Relaxed structures from a DFT study of these cases:
- the reaction Al(acnac)2* + F* + Hacnac(g) → Al(acnac)3* + HF(g) (acnac = 4-iminopent-2-en-2-olate) at a top Al atom (originally bonded to 3 O and 3 F) on fluorinated α-Al2O3(0001), with 15.3 F per nm²
- the reaction Al(acnac)3* → Al vacancy + Al(acnac)3(g) (acnac = 4-iminopent-2-en-2-olate) at a top Al atom (originally bonded to 3 O and 3 F) on fluorinated α-Al2O3(0001), with 15.3 F per nm²
- the reaction Al* + 3 F* → Al vacancy + AlF3(g) at a top Al atom (originally bonded to 3 O and 3 F) on fluorinated α-Al2O3(0001), with 15.3 F per nm²
- the reaction Al* + 3 F* + 3 Hacnac(g) → Al vacancy + Al(acnac)3(g) + 3 HF(g) (acnac = 4-iminopent-2-en-2-olate) at a top Al atom (originally bonded to 3 O and 3 F) on fluorinated α-Al2O3(0001), with 15.3 F per nm²
- a top Al atom (originally bonded to 3 O and 3 F) carrying 2 acnac (the surface has 2 F fewer; acnac = 4-iminopent-2-en-2-olate) on fluorinated α-Al2O3(0001), with 15.3 F per nm²
- a top Al atom (originally bonded to 3 O and 3 F) carrying 3 acnac (the surface has 3 F fewer; acnac = 4-iminopent-2-en-2-olate) on fluorinated α-Al2O3(0001), with 15.3 F per nm²

They can include metastable forms and reference structures, such as a clean host or a free molecule. Learned potentials proposed many of the starting structures, and made any amorphous part.

A slab (Al42C15F39H24N3O45), relaxed in r2SCAN+rVV10 with the first 28 atoms held:
168
Lattice="12.5758 0 0 -6.2879 10.891 0 0 0 25" pbc="T T F"
F 10.91 0.639 6
F 1.387 1.123 6
F 3.873 1.349 6
F 6.419 2.195 6
F 9.472 2.679 6
F -0.618 2.905 6
F 1.928 3.751 6
F 4.981 4.235 6
F 7.466 4.461 6
F -2.563 5.307 6
F 0.489 5.791 6
F 2.975 6.017 6
F 5.521 6.863 6
F -4.002 7.347 6
F -1.516 7.573 6
F 1.03 8.419 6
F 4.082 8.903 6
F 6.568 9.129 6
F -3.462 9.975 6
F -0.409 10.459 6
F 2.077 10.684 6
Al 5.391 1.038 6.824
Al 0.899 2.593 6.824
Al 8.984 4.149 6.824
Al 4.492 5.705 6.824
Al 0.001 7.261 6.824
Al -4.491 8.817 6.824
Al 3.594 10.373 6.824
Al 6.289 3.63 7.143
Al 1.798 5.187 7.147
Al -2.694 6.742 7.147
Al 0.899 9.854 7.148
Al 2.672 0.511 7.162
Al 10.799 2.058 7.162
Al 5.395 8.323 7.162
O 9.576 0.934 8.045
O 2.31 2.131 8.046
O 6.98 7.827 8.047
O 4.279 0.076 8.073
O 6.768 0.553 8.07
O -0.198 1.635 8.086
O 5.122 2.483 8.063
O 7.866 3.194 8.062
O 10.372 3.666 8.071
O 0.631 4.048 8.063
O 3.384 4.755 8.069
O 5.878 5.216 8.063
O 8.714 5.585 8.069
O -1.109 6.298 8.074
O 1.39 6.782 8.075
O 4.216 7.149 8.073
O -3.097 8.321 8.062
O -0.278 8.704 8.076
O 2.468 9.413 8.064
O 4.973 9.9 8.088
O -4.772 10.247 8.087
Al 8.074 1.561 8.869
Al 3.604 3.12 8.868
Al -0.888 4.661 8.87
Al 7.189 6.211 8.867
Al 2.698 7.793 8.873
Al -1.808 9.329 8.873
Al -0.001 0 9.131
Al 5.404 1.037 9.411
Al 0.921 2.576 9.403
Al 8.976 4.159 9.409
Al 4.488 5.695 9.411
Al 0.002 7.262 9.434
Al -4.517 8.806 9.404
Al 3.597 10.401 9.406
O 8.34 0.116 10.24
O 11.128 0.511 10.217
O 1.163 1.001 10.221
O 3.898 1.683 10.226
O 6.694 2.039 10.245
O 9.168 2.533 10.224
O -0.598 3.209 10.231
O 2.221 3.61 10.236
O 4.709 4.074 10.244
O 7.464 4.778 10.243
O 5.799 6.677 10.226
O 8.307 7.164 10.238
O 3.809 8.767 10.234
O 6.577 9.387 10.226
O -3.205 9.803 10.227
O -2.279 5.114 10.265
O 0.224 5.631 10.257
O 3.001 6.361 10.27
O -1.521 7.885 10.261
O 1.302 8.268 10.264
O -0.72 10.311 10.275
Al 2.677 0.563 10.981
Al 10.745 2.034 10.99
Al 5.445 8.296 10.991
Al 6.289 3.629 11.157
Al 1.82 5.203 11.161
Al -2.689 6.713 11.161
Al 0.873 9.866 11.171
Al 8.095 1.551 11.477
Al 3.585 3.105 11.475
Al -0.868 4.62 11.473
Al 7.188 6.233 11.471
Al 2.721 7.826 11.479
Al -1.85 9.335 11.481
F 7.06 0.417 12.328
F 9.656 1.236 12.265
F 2.524 1.913 12.264
F 5.101 2.792 12.312
F 7.607 3.022 12.313
F -1.749 3.327 12.315
F 0.656 4.362 12.316
F 3.123 4.574 12.315
F 6.158 5.078 12.311
F 8.689 5.902 12.325
F -1.396 6.064 12.33
F 1.742 6.642 12.345
F 4.286 7.732 12.328
F 6.684 7.74 12.27
F -2.833 8.141 12.322
F -0.337 9.072 12.344
F 2.184 9.271 12.326
F -2.57 10.729 12.326
H 0.084 0.446 12.418
H 5.172 10.213 13.102
C 6.071 10.798 13.32
H -5.703 10.098 13.577
H 0.809 2.129 13.745
C -0.457 0.839 14.479
N 0.179 1.987 14.527
H 4.12 5.315 14.509
H -0.873 7.373 14.612
H 5.309 4.011 14.698
H -1.24 4.426 14.769
H -2.322 6.394 14.835
H 2.02 4.808 14.927
C 4.477 4.531 15.175
H 4.44 10.351 15.347
N 2.125 3.894 15.356
C -1.472 6.839 15.355
C 11.246 0.399 15.488
N -0.588 4.568 15.532
C 3.382 3.575 15.557
C -0.63 5.788 16.022
H 4.869 4.999 16.081
H -1.836 7.571 16.076
H 4.822 2.144 16.243
C 3.766 2.366 16.176
Al 0.513 3.056 16.17
C 11.018 1.118 16.659
C 2.867 1.481 16.758
O 1.603 1.652 16.8
O -0.983 2.217 16.947
H -3.437 10.258 16.972
C 0.103 6.164 17.166
H 4.44 0.099 17.315
C 3.363 0.225 17.413
H 3.271 10.576 17.372
H 0.052 7.196 17.484
C 10.039 0.613 17.676
O 0.825 3.998 17.765
H 9.28 1.377 17.852
C 0.741 5.248 17.998
H 3.095 0.242 18.472
H 10.559 0.461 18.624
H 2.407 5.416 19.307
C 1.354 5.704 19.29
H 1.267 6.778 19.44
H 0.871 5.18 20.117

A slab (Al42C15F39H24N3O45), relaxed in r2SCAN+rVV10 with the first 28 atoms held:
168
Lattice="12.5758 0 0 -6.2879 10.891 0 0 0 25" pbc="T T F"
F 10.91 0.639 6
F 1.387 1.123 6
F 3.873 1.349 6
F 6.419 2.195 6
F 9.472 2.679 6
F -0.618 2.905 6
F 1.928 3.751 6
F 4.981 4.235 6
F 7.466 4.461 6
F -2.563 5.307 6
F 0.489 5.791 6
F 2.975 6.017 6
F 5.521 6.863 6
F -4.002 7.347 6
F -1.516 7.573 6
F 1.03 8.419 6
F 4.082 8.903 6
F 6.568 9.129 6
F -3.462 9.975 6
F -0.409 10.459 6
F 2.077 10.684 6
Al 5.391 1.038 6.824
Al 0.899 2.593 6.824
Al 8.984 4.149 6.824
Al 4.492 5.705 6.824
Al 0.001 7.261 6.824
Al -4.491 8.817 6.824
Al 3.594 10.373 6.824
Al 6.289 3.632 7.142
Al 1.798 5.187 7.147
Al -2.695 6.742 7.147
Al 0.9 9.853 7.147
Al 2.671 0.51 7.162
Al 10.799 2.057 7.163
Al 5.395 8.323 7.165
O 9.577 0.933 8.043
O 2.308 2.131 8.045
O 6.98 7.83 8.049
O 4.278 0.076 8.071
O 6.769 0.553 8.068
O -0.199 1.635 8.09
O 5.122 2.483 8.06
O 7.866 3.194 8.061
O 10.372 3.666 8.072
O 0.63 4.047 8.064
O 3.383 4.755 8.067
O 5.879 5.217 8.063
O 8.713 5.585 8.069
O -1.109 6.297 8.074
O 1.389 6.781 8.075
O 4.215 7.149 8.073
O -3.097 8.321 8.062
O -0.278 8.703 8.073
O 2.469 9.412 8.065
O 4.973 9.9 8.089
O -4.772 10.247 8.091
Al 8.078 1.56 8.862
Al 3.603 3.121 8.858
Al -0.888 4.66 8.87
Al 7.188 6.215 8.871
Al 2.698 7.792 8.877
Al -1.808 9.328 8.865
Al 6.285 10.889 9.137
Al 5.403 1.036 9.405
Al 0.917 2.574 9.407
Al 8.977 4.159 9.409
Al 4.491 5.705 9.413
Al 0.002 7.259 9.43
Al -4.524 8.809 9.411
Al 3.598 10.393 9.408
O 8.336 0.115 10.236
O 11.121 0.51 10.215
O 1.169 1 10.225
O 3.898 1.686 10.217
O 6.691 2.04 10.24
O 9.168 2.531 10.224
O -0.601 3.207 10.241
O 2.217 3.61 10.238
O 4.709 4.078 10.24
O 7.466 4.778 10.243
O 5.802 6.684 10.23
O 8.31 7.165 10.237
O 3.81 8.768 10.244
O 6.574 9.391 10.239
O -3.204 9.803 10.231
O -2.28 5.117 10.266
O 0.219 5.627 10.257
O 2.996 6.356 10.265
O -1.52 7.882 10.258
O 1.302 8.266 10.258
O -0.714 10.306 10.264
Al 2.683 0.562 10.984
Al 10.746 2.028 11.006
Al 5.449 8.306 11.041
Al 6.291 3.634 11.145
Al 1.815 5.202 11.158
Al -2.694 6.715 11.16
Al 0.877 9.86 11.158
Al 8.081 1.551 11.462
Al 3.591 3.113 11.456
Al -0.878 4.625 11.472
Al 7.186 6.237 11.476
Al 2.726 7.819 11.482
Al -1.843 9.332 11.465
F 7.052 0.413 12.325
H -0.281 0.864 12.264
F 9.623 1.239 12.271
F 2.56 1.916 12.271
F 5.102 2.792 12.305
F 7.599 3.018 12.312
F -1.778 3.348 12.319
F 0.643 4.362 12.326
F 3.115 4.567 12.322
F 6.157 5.07 12.303
F 8.691 5.903 12.326
F -1.398 6.072 12.34
F 1.711 6.642 12.322
F 4.278 7.674 12.313
F 6.702 7.735 12.27
F -2.828 8.149 12.321
F -0.334 9.068 12.34
F 2.175 9.265 12.326
F -2.5 10.752 12.306
C -0.153 1.023 13.344
H 0.589 1.801 13.494
H 11.472 1.316 13.785
C -6.043 10.598 13.946
O 5.618 9.689 13.952
H 2.235 0.35 14.325
H 5.185 4.356 14.281
H 0.572 7.635 14.46
C -4.766 10.44 14.451
O 5.235 6.851 14.942
H -2.268 9.768 14.868
H -2.599 8.035 15.026
H 0.925 9.279 15.023
H 3.622 3.995 15.063
C 4.523 4.607 15.106
C 4.217 6.076 15.092
C -4.352 9.256 15.112
C 1.087 8.22 15.223
H 3.064 9.764 15.228
H 2.126 5.778 15.304
C 2.916 6.515 15.264
C 2.551 7.884 15.257
N 3.452 8.83 15.289
C -2.889 9.029 15.372
N 7.339 8.384 15.513
Al 5.379 8.628 15.544
H 7.744 7.554 15.933
H 5.063 4.37 16.029
H 0.634 7.973 16.187
H -2.69 9.081 16.445
O 5.437 10.317 16.43
H 0.64 1.504 17.051
N 5.29 7.842 17.386
H 5.011 6.872 17.485
H -1.011 1.779 17.582
C 5.88 10.63 17.589
C -0.109 1.196 17.785
C 5.678 8.369 18.52
C 6.059 9.725 18.624
H 0.25 1.421 18.787
H 5.448 6.501 19.575
H 6.412 10.088 19.58
C 5.711 7.539 19.773
H 6.706 7.57 20.222
H 5.015 7.943 20.512

A slab (Al42C15F39H24N3O45), relaxed in r2SCAN+rVV10 with the first 28 atoms held:
168
Lattice="12.5758 0 0 -6.2879 10.891 0 0 0 25" pbc="T T F"
F 10.91 0.639 6
F 1.387 1.123 6
F 3.873 1.349 6
F 6.419 2.195 6
F 9.472 2.679 6
F -0.618 2.905 6
F 1.928 3.751 6
F 4.981 4.235 6
F 7.466 4.461 6
F -2.563 5.307 6
F 0.489 5.791 6
F 2.975 6.017 6
F 5.521 6.863 6
F -4.002 7.347 6
F -1.516 7.573 6
F 1.03 8.419 6
F 4.082 8.903 6
F 6.568 9.129 6
F -3.462 9.975 6
F -0.409 10.459 6
F 2.077 10.684 6
Al 5.391 1.038 6.824
Al 0.899 2.593 6.824
Al 8.984 4.149 6.824
Al 4.492 5.705 6.824
Al 0.001 7.261 6.824
Al -4.491 8.817 6.824
Al 3.594 10.373 6.824
Al 6.287 3.635 7.144
Al 1.802 5.187 7.147
Al -2.699 6.742 7.146
Al 0.9 9.852 7.147
Al 2.67 0.511 7.161
Al 10.8 2.054 7.16
Al 5.397 8.322 7.171
O 9.575 0.931 8.039
O 2.311 2.132 8.047
O 6.987 7.83 8.039
O 4.28 0.078 8.072
O 6.768 0.551 8.069
O -0.196 1.634 8.085
O 5.124 2.483 8.066
O 7.863 3.192 8.061
O 10.368 3.665 8.069
O 0.632 4.049 8.06
O 3.385 4.756 8.065
O 5.878 5.22 8.069
O 8.707 5.585 8.074
O -1.113 6.296 8.074
O 1.385 6.782 8.074
O 4.218 7.151 8.076
O -3.093 8.319 8.062
O -0.28 8.702 8.075
O 2.468 9.408 8.07
O 4.971 9.895 8.092
O -4.765 10.25 8.084
Al 8.078 1.555 8.851
Al 3.606 3.132 8.86
Al -0.889 4.656 8.853
Al 7.174 6.23 8.88
Al 2.703 7.787 8.877
Al -1.81 9.33 8.863
Al 6.296 10.873 9.144
Al 5.396 1.034 9.409
Al 0.92 2.566 9.395
Al 8.963 4.165 9.402
Al 4.513 5.733 9.438
Al 0 7.257 9.427
Al -4.518 8.8 9.405
Al 3.604 10.372 9.412
O 8.341 0.108 10.242
O 11.123 0.514 10.195
O 1.157 1.007 10.231
O 3.891 1.682 10.227
O 6.686 2.034 10.25
O 9.16 2.534 10.216
O -0.604 3.211 10.217
O 2.212 3.604 10.239
O 7.457 4.77 10.247
O 2.972 6.338 10.243
O 8.318 7.163 10.242
O 6.607 9.382 10.22
O -3.198 9.8 10.23
O 4.704 4.081 10.252
O -2.287 5.107 10.272
O 0.212 5.62 10.256
O 5.811 6.716 10.257
O -1.519 7.873 10.266
O 1.296 8.256 10.264
O 3.801 8.764 10.282
O -0.706 10.302 10.265
Al 10.744 2.031 10.949
Al 2.661 0.557 10.997
Al 1.811 5.188 11.139
Al 6.284 3.629 11.154
Al -2.702 6.71 11.161
Al 5.46 8.49 11.243
Al 0.884 9.847 11.16
Al 8.078 1.547 11.45
Al -0.88 4.617 11.447
Al 3.584 3.1 11.462
Al 7.162 6.238 11.455
Al 2.727 7.772 11.463
Al -1.836 9.329 11.458
F 7.082 0.398 12.337
F 9.637 1.25 12.253
F 2.54 1.916 12.28
F 5.094 2.795 12.323
F 7.604 3.004 12.321
F -1.714 3.294 12.321
F 0.631 4.351 12.33
F 3.101 4.559 12.327
F 6.17 5.054 12.326
F 8.68 5.894 12.319
F 1.692 6.613 12.325
F 4.218 7.452 12.321
F -2.819 8.147 12.334
F -0.33 9.068 12.343
F 2.184 9.22 12.346
F -2.496 10.752 12.294
F -1.407 6.042 12.351
F 6.721 7.674 12.362
N 5.124 9.824 12.627
H 4.133 10.026 12.71
H -4.91 9.471 13.289
C 5.783 10.48 13.551
C -5.387 10.331 13.738
H 4.886 5.539 14.137
H 11.369 1.5 14.251
H 10.214 0.17 14.443
C 11.268 0.442 14.496
H -0.156 4.012 14.497
H -2.161 5.062 14.5
C 1.657 0.222 14.593
H -2.983 9.73 14.574
H 9.549 3.539 14.658
H 3.46 6.431 14.656
H 3.766 0.55 14.752
H 1.949 4.941 14.937
C 4.258 5.773 14.997
C -3.262 10.682 15.016
O 1.201 1.334 15.069
C 10.07 4.321 15.22
N -0.176 3.629 15.437
H 11.627 0.335 15.518
N 2.436 4.225 15.463
C 3.721 4.512 15.594
H 4.88 6.301 15.721
H 9.346 4.784 15.89
C -1.366 3.716 15.983
Al 1.439 2.745 16.137
H -3.261 10.598 16.105
C 4.609 3.668 16.281
H 5.653 3.947 16.32
C 4.194 2.517 16.93
O 2.974 2.123 16.966
H 5.188 0.66 17.187
C -1.621 3.218 17.282
H 6.178 2.06 17.65
C 5.171 1.646 17.656
O 0.583 2.493 17.716
H 9.955 3.316 17.679
C -0.649 2.646 18.075
H 4.836 1.504 18.685
H 11.857 1.097 19.524
C -0.961 2.16 19.454
H 10.572 2.313 19.722
H -0.321 2.677 20.172

A slab (Al42C15F39H24N3O45), relaxed in r2SCAN+rVV10 with the first 28 atoms held:
168
Lattice="12.5758 0 0 -6.2879 10.891 0 0 0 25" pbc="T T F"
F 10.91 0.639 6
F 1.387 1.123 6
F 3.873 1.349 6
F 6.419 2.195 6
F 9.472 2.679 6
F -0.618 2.905 6
F 1.928 3.751 6
F 4.981 4.235 6
F 7.466 4.461 6
F -2.563 5.307 6
F 0.489 5.791 6
F 2.975 6.017 6
F 5.521 6.863 6
F -4.002 7.347 6
F -1.516 7.573 6
F 1.03 8.419 6
F 4.082 8.903 6
F 6.568 9.129 6
F -3.462 9.975 6
F -0.409 10.459 6
F 2.077 10.684 6
Al 5.391 1.038 6.824
Al 0.899 2.593 6.824
Al 8.984 4.149 6.824
Al 4.492 5.705 6.824
Al 0.001 7.261 6.824
Al -4.491 8.817 6.824
Al 3.594 10.373 6.824
Al 6.285 3.629 7.142
Al 1.802 5.184 7.146
Al -2.692 6.746 7.145
Al 0.898 9.854 7.148
Al 2.669 0.511 7.17
Al 10.801 2.056 7.159
Al 5.396 8.326 7.166
O 9.577 0.933 8.045
O 2.304 2.135 8.035
O 6.981 7.83 8.044
O 4.273 0.076 8.073
O 6.765 0.55 8.063
O -0.205 1.637 8.084
O 5.118 2.482 8.065
O 7.865 3.194 8.06
O 10.37 3.668 8.07
O 0.632 4.052 8.056
O 3.389 4.754 8.071
O 5.883 5.219 8.063
O 8.717 5.586 8.067
O -1.11 6.298 8.073
O 1.393 6.779 8.076
O 4.22 7.148 8.077
O -3.094 8.324 8.068
O -0.278 8.699 8.073
O 2.471 9.409 8.07
O 4.971 9.9 8.093
O -4.769 10.246 8.094
Al 8.063 1.553 8.848
Al 7.192 6.222 8.849
Al 3.595 3.105 8.87
Al -0.882 4.66 8.858
Al 2.702 7.787 8.878
Al -1.808 9.337 8.873
Al 0.011 0.008 9.15
Al 5.354 1.039 9.43
Al 0.932 2.573 9.398
Al 8.982 4.16 9.398
Al 4.496 5.697 9.412
Al 0.006 7.264 9.425
Al -4.507 8.825 9.422
Al 3.607 10.386 9.406
O 8.344 0.113 10.235
O 11.123 0.5 10.229
O 1.149 1.025 10.216
O 3.859 1.674 10.246
O 6.688 2.032 10.241
O 9.167 2.535 10.216
O -0.601 3.222 10.213
O 2.22 3.624 10.219
O 4.722 4.078 10.242
O 7.471 4.772 10.237
O 5.803 6.682 10.245
O 8.321 7.162 10.233
O 6.571 9.379 10.225
O -0.699 10.295 10.239
O -2.278 5.114 10.272
O 0.225 5.636 10.255
O 3.011 6.363 10.279
O -1.513 7.882 10.261
O 1.313 8.263 10.258
O 3.818 8.752 10.26
O -3.213 9.802 10.283
Al 10.756 2.04 10.951
Al 5.458 8.315 11.045
Al 6.293 3.622 11.137
Al 1.83 5.2 11.139
Al 0.872 9.862 11.137
Al 2.508 0.494 11.227
Al -2.671 6.723 11.151
Al 8.088 1.549 11.444
Al 3.596 3.084 11.44
Al 7.211 6.221 11.432
Al -0.86 4.622 11.457
Al 2.73 7.832 11.49
Al -1.828 9.359 11.461
F 7.062 0.421 12.325
F 9.646 1.251 12.255
F 2.559 1.993 12.318
F 5.115 2.819 12.321
F 7.615 3.011 12.311
F -1.709 3.3 12.32
F 0.664 4.365 12.303
F 3.133 4.57 12.29
F 6.208 5.067 12.316
F 8.703 5.911 12.323
F -1.394 6.05 12.348
F 1.734 6.644 12.345
F 6.738 7.706 12.279
F -2.795 8.153 12.342
F -0.312 9.054 12.322
F 2.155 9.286 12.325
F -2.302 10.813 12.313
O 4.288 7.836 12.479
F -4.778 10.648 12.551
H 11.434 0.821 13.671
H -4.497 8.467 13.722
N 5.357 10.725 13.808
H 4.898 5.607 13.859
C 4.356 7.68 13.855
H 3.212 5.911 14.197
O 0.621 1.745 14.338
C 4.222 6.288 14.368
C 4.372 10.141 14.385
H 2.265 10.51 14.367
Al -5.198 10.829 14.398
H -0.535 3.927 14.528
N -4.808 8.95 14.555
H 9.542 1.054 14.748
C 4.408 8.717 14.699
H -2.639 10.646 14.747
N 2.914 0.444 14.845
H -3.565 6.627 14.843
H 5.238 2.554 14.854
C 1.19 2.734 14.939
H 7.311 6.196 14.917
C 3.161 10.868 14.877
H 0.87 4.868 15.085
C 3.36 1.612 15.23
C 0.323 3.932 15.195
H 5.378 0.877 15.402
C 2.503 2.727 15.368
H 4.424 6.273 15.439
C 8.108 6.726 15.448
C 4.818 1.804 15.528
C 7.726 8.168 15.606
H 2.91 3.636 15.791
H 4.328 8.473 15.753
H 3.037 10.638 15.939
H -0.048 3.876 16.223
O -5.815 10.817 16.188
H 8.26 6.237 16.409
H 4.953 2.167 16.549
C 7.3 8.624 16.873
C 6.839 9.913 17.092
H 7.317 7.93 17.701
H 5.343 10.692 18.392
C 6.374 10.334 18.455
H 0.691 0.288 18.793
H 6.435 9.529 19.184

A slab (Al42C15F39H24N3O45), relaxed in r2SCAN+rVV10 with the first 28 atoms held:
168
Lattice="12.5758 0 0 -6.2879 10.891 0 0 0 25" pbc="T T F"
F 10.91 0.639 6
F 1.387 1.123 6
F 3.873 1.349 6
F 6.419 2.195 6
F 9.472 2.679 6
F -0.618 2.905 6
F 1.928 3.751 6
F 4.981 4.235 6
F 7.466 4.461 6
F -2.563 5.307 6
F 0.489 5.791 6
F 2.975 6.017 6
F 5.521 6.863 6
F -4.002 7.347 6
F -1.516 7.573 6
F 1.03 8.419 6
F 4.082 8.903 6
F 6.568 9.129 6
F -3.462 9.975 6
F -0.409 10.459 6
F 2.077 10.684 6
Al 5.391 1.038 6.824
Al 0.899 2.593 6.824
Al 8.984 4.149 6.824
Al 4.492 5.705 6.824
Al 0.001 7.261 6.824
Al -4.491 8.817 6.824
Al 3.594 10.373 6.824
Al 6.285 3.628 7.142
Al 1.801 5.183 7.145
Al -2.693 6.747 7.148
Al 0.895 9.856 7.147
Al 2.672 0.511 7.171
Al 10.8 2.057 7.16
Al 5.398 8.326 7.162
O 9.575 0.936 8.046
O 2.302 2.136 8.037
O 6.983 7.828 8.041
O 4.274 0.076 8.076
O 6.766 0.551 8.062
O -0.205 1.639 8.085
O 5.119 2.48 8.065
O 7.865 3.197 8.063
O 10.371 3.67 8.074
O 0.632 4.052 8.061
O 3.387 4.748 8.07
O 5.882 5.214 8.058
O 8.717 5.587 8.071
O -1.11 6.296 8.078
O 1.391 6.778 8.074
O 4.218 7.148 8.07
O -3.093 8.325 8.073
O -0.278 8.698 8.074
O 2.469 9.412 8.063
O 4.972 9.904 8.086
O -4.767 10.248 8.094
Al 8.058 1.556 8.851
Al 3.597 3.098 8.873
Al -0.882 4.659 8.864
Al 7.189 6.219 8.853
Al 2.698 7.789 8.86
Al -1.805 9.338 8.884
Al 0.016 0.011 9.14
Al 5.353 1.038 9.437
Al 0.933 2.574 9.403
Al 8.983 4.165 9.405
Al 4.488 5.683 9.399
Al 0.001 7.264 9.429
Al -4.498 8.825 9.422
Al 3.605 10.398 9.395
O 8.351 0.115 10.236
O 11.126 0.507 10.223
O 1.151 1.027 10.223
O 3.851 1.681 10.245
O 6.694 2.032 10.241
O 9.171 2.538 10.222
O -0.6 3.226 10.222
O 2.216 3.625 10.238
O 4.721 4.076 10.239
O 7.474 4.775 10.246
O 5.805 6.664 10.213
O 8.314 7.168 10.246
O 3.813 8.764 10.233
O 6.566 9.375 10.204
O -0.686 10.292 10.237
O -2.281 5.12 10.286
O 0.226 5.637 10.269
O 3.004 6.357 10.262
O -1.511 7.886 10.267
O 1.314 8.262 10.256
O -3.209 9.803 10.29
Al 10.753 2.043 10.956
Al 5.444 8.279 10.967
Al 6.297 3.625 11.142
Al 0.888 9.861 11.145
Al 1.831 5.198 11.151
Al -2.679 6.739 11.169
Al 2.498 0.476 11.251
Al 3.605 3.085 11.442
Al 8.097 1.55 11.452
Al -0.863 4.631 11.467
Al 7.199 6.227 11.451
Al 2.723 7.816 11.46
Al -1.817 9.378 11.478
F 7.078 0.412 12.325
F 9.655 1.249 12.27
F 5.129 2.798 12.297
F 7.625 3.017 12.309
F -1.691 3.296 12.337
F 0.658 4.367 12.334
F 3.145 4.574 12.311
F 6.179 5.074 12.313
F 1.75 6.638 12.345
F 4.279 7.672 12.311
F 6.665 7.714 12.261
F -0.291 9.054 12.324
F 2.209 9.268 12.321
H 5.369 10.307 12.261
F -2.246 10.876 12.275
F 2.563 2.012 12.361
F 8.688 5.936 12.35
F -1.402 6.054 12.363
F -2.783 8.173 12.351
O -4.727 10.644 12.632
C 5.619 10.28 13.326
C -5.476 10.129 13.529
H 11.603 0.372 13.698
H 5.031 9.534 13.858
H 1.316 1.735 14.197
H 4.295 5.614 14.188
C -5.027 9.45 14.646
H 7.814 0.38 14.685
H -0.682 2.567 14.656
H -3.128 7.271 14.724
H 3.079 3.704 14.844
H 5.915 5.751 14.89
N 3.884 3.113 15.02
C 4.931 5.304 15.018
N -2.78 10.25 14.999
N 1.676 1.626 15.139
C 5.004 3.809 15.098
H 6.818 8.82 15.138
C -3.68 9.296 15.056
H 8.544 1.907 15.242
H -1.852 9.895 15.217
C 6.394 1.813 15.348
C 6.251 3.187 15.269
H 7.139 3.802 15.252
O 5.402 0.993 15.371
C 7.75 1.184 15.42
Al 3.572 1.262 15.424
C -3.281 7.943 15.573
C -0.6 2.284 15.706
H 11.303 1.443 15.894
H 4.489 5.688 15.942
C 0.803 1.897 16.074
H -4.082 7.518 16.179
H -2.365 7.982 16.163
H -0.945 3.115 16.323
H 7.886 0.733 16.407
O 3.386 1.192 17.227
C 1.114 1.809 17.454
C 2.35 1.452 17.954
H 0.323 2.026 18.159
C 2.58 1.343 19.429
H 2.921 0.333 19.665
H 3.382 2.024 19.721
H 1.685 1.566 20.006
